Computed values

ZrHfGe2O8 [I-4, #82] by DFT-PBE (remark: doubtful: it includes the strain energy of another functional's geometry) → formation energy -2.52 eV/atom
Cu2AgCo [P4/mmm, #123], at a pressure of 2.5 GPa by DFT (LDA) → theoretical band gap 0.00 eV
PtPdGeSi [Pmm2, #25], in the unit cell of PdNiGeSi by DFT-PBEsol → theoretical band gap 0.00 eV
PtSSe, two-dimensional (2D) nanosheet by DFT-PBEsol → formation energy -0.37 eV/atom
Bi2Sb2S3Te3 [Cm] by PET-OMat-S (machine-learned potential) (remark: doubtful: it relaxed to a cell whose proportions differ from the given one's by over 8%) → volume 33.3 Å³/atom
Sn5SiGe6 [P3m1, #156], (11-20) plane strained biaxially by +3% by DFT-PBEsol → mean in-plane stress, positive in tension 3.196 GPa
ordered Ge0.75Si0.25 [P-3m1, #164], (11-20) plane strained biaxially by +1% by DFT (LDA) → strain normal to the (11-20) plane -0.480 %
RbN3 [P4/mmm] by PET-OMAD-S (machine-learned potential) → shear modulus (Hill average) 4.84 GPa, Young's modulus (Hill average) 13.45 GPa, elastic constant C11 29.80 GPa, elastic constant C12 10.36 GPa, elastic constant C13 12.00 GPa, elastic constant C33 65.82 GPa